Within DFT (r2SCAN), tetragonal BaZnGa$_{2}$Cd [I-4m2] (remark: doubtful) is found to have a mean Cd-site bond distance (CN = 4) of 2.736 angstrom. monoclinic MgCd$_{3}$Hf$_{4}$N$_{8}$ [C2] was studied in hybrid DFT (HSE06), where its mean Cd-site bond distance (CN = 4) equals 2.278 angstrom. monoclinic Hg$_{2}$Cd$_{2}$S$_{3}$Te [Cm] was studied in DFT (r2SCAN), where its mean Cd-site bond distance (CN = 4) equals 2.636 angstrom. Within DFT (r2SCAN), monoclinic ordered Cd$_{0.25}$Zn$_{0.75}$O [Cm] is found to have a mean Cd-site bond distance (CN = 4) of 2.166 angstrom. Within DFT (PBEsol), monoclinic CsH$_{3}$Cd$_{2}$S$_{2}$O$_{10}$ [C2/m] is found to have a mean Cd-site bond distance (CN = 4) of 2.262 angstrom. Within DFT (r2SCAN), monoclinic Ca$_{4}$Cd$_{2}$As$_{2}$BiSb [Cm] is found to have a mean Cd-site bond distance (CN = 4) of 2.841 angstrom. Within hybrid DFT (HSE06), Mg2CdZnTe4 [Pm] is found to have a mean Cd-site bond distance (CN = 4) of 2.830 angstrom. Within DFT (r2SCAN), monoclinic CdMg$_{2}$Zn$_{2}$SeTe$_{4}$ [Cm] is found to have a mean Cd-site bond distance (CN = 4) of 2.795 angstrom.